Computed values

Compound, Symmetry, Theory, Remark, Result
Cr₂GeC, P6₃/mmc, DFT-r2SCAN, the magnetic order is undecided, largest atomic moment 2.08 μB; magnetisation 0.15 T; size of the spin polarisation at Fermi level 43 %; lead of parallel spins over the best other order -43 meV per magnetic atom
CrPoI, F4̄3m, r2SCAN+rVV10, -, density 6.91 g/cm³; energy above competing phases -31 meV/atom; cohesive energy 2.97 eV/atom